rhombohedral CsVF₃ [R-3m, rhombohedral] was studied in r2SCAN+U, where its largest atomic moment equals 2.26 μB, its magnetisation equals 0.00 T and its lead of parallel spins over the best other order equals -76 meV per magnetic atom.

Within r2SCAN+U, triclinic Ca₂La₃Mn₃O₁₂ [P1, triclinic] is found to have a largest atomic moment of 3.14 μB, a magnetisation of 0.48 T, a size of the spin polarisation at Fermi level of 100 % and a lead of parallel spins over the best other order of 13 meV per magnetic atom.

orthorhombic MnS·H₂O [Pmmn, orthorhombic] was studied in r2SCAN+rVV10, where its largest atomic moment equals 3.99 μB, its magnetisation equals 0.00 T and its lead of parallel spins over the best other order equals -101.1 meV per magnetic atom.

Within r²SCAN, tetragonal Na₄OsO₅ [I4/m, tetragonal] (remark: the magnetic order is undecided) is found to have a largest atomic moment of 0.79 μB, a magnetisation of 0.00 T and a lead of parallel spins over the best other order of 0.0 meV per magnetic atom.